{"compound": "KBiN2", "space_group": "No. 227", "system": "lattice fixed to that of KTaN2", "method": "r²SCAN", "mean distance to the nearest neighbour [Å]": 2.355, "mean distance from the Bi site to its 4 nearest neighbours [Å]": 1.916}
{"compound": "Pb2Sn6Se7S", "space_group": "No. 8", "system": "(010) biaxial strain, ε_∥ = +2%, ε_⊥ = 0", "method": "r2SCAN+rVV10", "mean distance to the nearest neighbour [Å]": 2.726, "shortest distance from Se to its first shell of neighbours [Å]": 2.693, "longest distance from Se to its first shell of neighbours [Å]": 3.286}
{"compound": "Sc4IrNi2Zn", "space_group": "No. 166", "system": "-1.5% uniaxial deformation along [1-100], cell otherwise fixed", "method": "r²SCAN", "mean distance to the nearest neighbour [Å]": 2.733, "shortest distance from Sc to its first shell of neighbours [Å]": 2.724, "longest distance from Sc to its first shell of neighbours [Å]": 3.283}
{"compound": "HfCrN", "space_group": "No. 129", "system": "+2% uniaxial deformation along [001], cell otherwise fixed", "method": "r²SCAN", "mean distance to the nearest neighbour [Å]": 2.154, "shortest distance from Cr to its first shell of neighbours [Å]": 2.128, "longest distance from Cr to its first shell of neighbours [Å]": 2.128}